compound & symmetry & theory & result \\
\hline
Ca$_{2}$SnO$_{4}$ & No. 55 & HSEsol & total magnetic moment per atom 0.00 μB/atom \\
Ni$_{7}$Pd$_{2}$B$_{8}$ & No. 12 & r²SCAN & heat of formation -0.21 eV atom⁻¹ \\
Sr$_{2}$CdAs$_{2}$ & No. 36 & r2SCAN+rVV10 & heat of formation -1.15 eV atom⁻¹ \\
BaLa2NiS2 & P-3m1 & r²SCAN & V/N 27.9 Å³ per atom \\